Si₂N₂O, PKA on the N sublattice, sinoite structure with c < b < a, coordination 3 Si, 200-atom supercell at 0 K, recoil ≈3° away from [010], 26° from the nearest bond vector, path missing the N atom 2.8 Å ahead by 0.6 Å, one trajectory with a 27.1 eV recoil by r2SCAN (remark: not checked against measurements) => maximum potential energy along the trajectory relative to the perfect crystal 20.74 eV
BN, PKA on the N sublattice, hexagonal BN structure, atom with 3 B neighbours, 192 atoms at 0 K, lattice from r2SCAN+rVV10, recoil direction [0.76 -1 0.24 -0.22] (24° from a bond), passing 0.6 Å from the B atom 1.3 Å along the path, one run with a 32.6 eV recoil by r2SCAN molecular dynamics => potential energy relative to the perfect crystal at 2.66 fs 9.87 eV, potential energy relative to the perfect crystal at 3.76 fs 13.87 eV, potential energy relative to the perfect crystal at 5.73 fs 10.76 eV, potential energy relative to the perfect crystal at 8.14 fs 13.71 eV, potential energy relative to the perfect crystal at 11.53 fs 17.50 eV, potential energy relative to the perfect crystal at 18.23 fs 20.79 eV
cubic GaSb in F-43m, PKA on the Ga sublattice, one 7.57 eV recoil event along [-1 1 0.2] in a 144-atom cell at 0 K, 4-fold coordinated by Sb, launched 43° from the vector to a bonded neighbour, initial line of flight passing 0.6 Å from the Ga atom 4.3 Å ahead by r2SCAN (remark: not checked against measurements) => maximum potential energy along the trajectory relative to the perfect crystal 6.78 eV
AlF3, recoiling Al atom, α-AlF3 structure, bonded to 6 F, 176-atom cell at 0 K, kicked along [-0.73 1 -0.27 0.68], 43° from pointing at a bonded neighbour, on a line that passes 0.8 Å from the F atom 3.6 Å ahead, one trajectory after a recoil of 29.7 eV by RPBE on r2SCAN geometries (remark: not checked against measurements) => maximum potential energy along the trajectory relative to the perfect crystal 20.26 eV
Sb2Te3, recoiling Te atom, tetradymite structure, bonded to 6 Sb, 140-atom cell at 0 K, at r2SCAN+rVV10's lattice, kicked about 3° off [0001], 48° from pointing at a bonded neighbour, on a line that passes 2.4 Å from the Sb atom 2.1 Å ahead, one trajectory after a recoil of 10.9 eV by HSE06 on r2SCAN geometries (remark: not checked against measurements) => maximum potential energy along the trajectory relative to the perfect crystal 8.90 eV
InGaZnO₄, PKA on the O sublattice, layered, Ga/Zn-ordered structure, axes b < a < c, bonded to 2 Ga and 2 Zn, 182-atom cell at 0 K, kicked about 3° off the line of one of its bonds, towards that neighbour, 3° from pointing at a bonded neighbour, 82° from the c axis, on a line that passes 0.1 Å from the Ga atom 1.9 Å ahead, one trajectory after a recoil of 35.7 eV by r2SCAN (remark: not checked against measurements; may be off, as a trajectory didn't conserve energy well) => maximum potential energy along the trajectory relative to the perfect crystal 29.51 eV
WSe₂, PKA on the W sublattice, 2H polytype, bonded to 6 Se, 150-atom cell at 0 K, r2SCAN+rVV10 lattice, recoil about 3° off [10-10] and 65° from a bonded neighbour, impact parameter 1.5 Å to the W atom 2.9 Å ahead, single trajectory at 29.7 eV recoil energy by r2SCAN (remark: not checked against measurements) => maximum potential energy along the trajectory relative to the perfect crystal 25.44 eV
cubic GaP in F-43m, PKA on the P sublattice, single 17.2 eV recoil along [0.17 -1 0.01] in a 144-atom cell at 0 K, 4-fold Ga coordination, launched 48° from the vector to a bonded neighbour, initial line of flight passing 1.6 Å from the Ga atom 4.2 Å ahead by r2SCAN (remark: not checked against measurements) => maximum potential energy along the trajectory relative to the perfect crystal 13.01 eV
hexagonal GaN in P6₃mc, PKA on the N sublattice, wurtzite-type, 192-atom supercell at 0 K, one trajectory, recoil atom 4-fold coordinated by Ga, launched with 15.7 eV along [0.45 -1 0.55 0.56], 32° from head-on with a bonding partner, Ga atom 1.6 Å along the launch line and 1.0 Å off it by HSE06 on r2SCAN geometries (remark: not checked against measurements) => maximum potential energy along the trajectory relative to the perfect crystal 13.92 eV
WS₂, PKA on the S sublattice, 2H stacking, CN = 3 (W), 150-atom cell, 0 K, cell parameters from r2SCAN+rVV10, launched in the [-0.18 -0.82 1 0.12] direction, 50° off the nearest bond, miss distance 0.8 Å from the W atom 3.9 Å in front, one MD trajectory, 11.9 eV PKA by HSE06 on r2SCAN geometries (remark: not checked against measurements) => maximum potential energy along the trajectory relative to the perfect crystal 10.70 eV
Si₃N₄, PKA on the Si sublattice, β-Si₃N₄, 4-coordinated (N), 182 atoms at 0 K, PKA along hexagonal [-0.54 0.06 0.49 -1], 34° from the nearest bonded-neighbour direction, 0.3 Å impact parameter on the Si atom 3.0 Å ahead, single MD trajectory, E_R = 97.2 eV by r2SCAN molecular dynamics => potential energy relative to the perfect crystal at 412.7 fs 31.91 eV
Al₂O₃, PKA on the Al sublattice, corundum, PKA CN = 6 (O), N = 190 atoms, T = 0 K, impulse ~3° off [000-1] and 61° off a PKA→ligand vector, impact parameter b = 0.2 Å for the Al atom 3.8 Å ahead, one MD run with E_PKA = 15.7 eV by r2SCAN molecular dynamics => potential energy relative to the perfect crystal at 3.19 fs 0.91 eV, potential energy relative to the perfect crystal at 5.31 fs 1.99 eV, potential energy relative to the perfect crystal at 7.48 fs 2.92 eV, potential energy relative to the perfect crystal at 10.9 fs 3.56 eV, potential energy relative to the perfect crystal at 15.78 fs 3.82 eV, potential energy relative to the perfect crystal at 23.73 fs 7.34 eV
ordered In₀.₅Ga₀.₅As, PKA on the Ga sublattice, CuAu-ordered zinc-blende lattice, recoiling atom coordinated by 4 As, 144-atom supercell at 0 K, launched roughly 3° away from [100] (51° from the nearest bonded neighbour), 1.9 Å impact parameter on the As atom 4.5 Å ahead, one trajectory, recoil energy 17.2 eV by r2SCAN molecular dynamics => potential energy relative to the perfect crystal at 650.26 fs 8.59 eV
cubic AlSb in F-43m, PKA on the Al sublattice, one 15.7 eV recoil event along [1 1 0.17] in a 144-atom cell at 0 K, 4-fold coordinated by Sb, launched 28° from the vector to a bonded neighbour, initial line of flight passing 0.5 Å from the Al atom 4.3 Å ahead by HSE06 on r2SCAN geometries (remark: not checked against measurements) => maximum potential energy along the trajectory relative to the perfect crystal 13.68 eV